DFT results

Compound	Symmetry	Theory	Mean electron mass [m_e]
GaSiO3	P-31m	r²SCAN	0.43
K3B6O10Cl (KBOC)	R3m	r²SCAN	0.55